Simulation summary

* Al4IrCeSi2 (No. 123): r²SCAN (remark: the magnetic order is undecided) magnetic moment per atom 0.00 Bohr magnetons per atom
* MgLiNaS2 (No. 156): r²SCAN magnetic moment per atom 0.00 Bohr magnetons per atom
* ordered Mg0.4Zn0.6Te (No. 5): r²SCAN magnetic moment per atom 0.00 Bohr magnetons per atom
* LiFeP (P4/nmm): GGA-PBEsol magnetic moment per atom 0.00 Bohr magnetons per atom
* ZnCd2Hg2Se5 (No. 119): r2SCAN+rVV10 magnetic moment per atom 0.00 Bohr magnetons per atom
* PtZr3C (No. 63): r²SCAN magnetic moment per atom 0.00 Bohr magnetons per atom
* SnInAgS4 (No. 74): r2SCAN+rVV10 magnetic moment per atom 0.00 Bohr magnetons per atom
* beta-TaON (No. 14): r2SCAN+D4 magnetic moment per atom 0.00 Bohr magnetons per atom
* GeAsS (No. 2): r2SCAN+rVV10 magnetic moment per atom 0.00 Bohr magnetons per atom
* Sm2CoMnO6 (P21/c): r2SCAN+U (remark: 4f moments left out) magnetic moment per atom 0.60 Bohr magnetons per atom
* Ti6CN3 (P21/m): r²SCAN magnetic moment per atom 0.00 Bohr magnetons per atom
* antiperovskite Mg3AsN (No. 221): r2SCAN+rVV10 magnetic moment per atom 0.00 Bohr magnetons per atom